{"formula": "NiCu3Al4", "sg": "Pmmm", "xc": "PET-OMat-S (machine-learned potential)", "volume [Å³/atom]": 12.9}
{"formula": "Hg6SeTe5", "sg": "P3m1", "case": "+2.4% shear strain between [1-100] and [0001]", "xc": "PBEsol", "energy relative to the unstrained cell [meV/atom]": 0.725, "shear stress [GPa]": 0.288}
{"formula": "BaNi2P2O8", "sg": "R-3", "case": "+1% biaxial strain in the (10-10) plane", "xc": "PBEsol", "magnetic moment [μB/atom]": 0.00}
{"formula": "MoRu2Al", "sg": "Fm-3m", "case": "at 3 GPa", "xc": "r²SCAN+rVV10", "density of states within about 0.2 eV of the Fermi level [states/eV per atom]": 0.880, "mean Fermi velocity [10⁵ m/s]": 2.567}
{"formula": "Hf2Zr3O10", "sg": "R-3m, No. 166", "case": "+3% (11-20) biaxial strain", "xc": "PBE", "electron effective mass [m_e]": 0.89}
{"formula": "AgAlSSe", "sg": "R3m, No. 160", "case": "+1.5% (0001) biaxial strain", "xc": "PET-OMAD-S+D3(BJ) (machine-learned potential)", "lowest optical phonon at the zone centre (negative if imaginary) [cm⁻¹]": 47.53}
{"formula": "Ag3CuIn8", "sg": "C222", "case": "-2.4% uniaxial strain along [100]", "xc": "r2SCAN", "density of states within about 0.4 eV of the Fermi level [states/eV per atom]": 0.341, "uniaxial stress, positive in tension [GPa]": -1.281}
{"formula": "Sn2ZrTiO6", "sg": "P4mm, No. 99", "xc": "PBE0", "calculated band gap [eV]": 2.82}